Calculated properties

CoPtAs (space group F-43m) was studied in DFT (PBEsol) (remark: without LO-TO splitting), where its top optical phonon equals 237 cm⁻¹.

Within DFT (PBEsol), Hf4Si2AsS (space group P-6m2) is found to have an energy of formation of -1.0 eV per atom.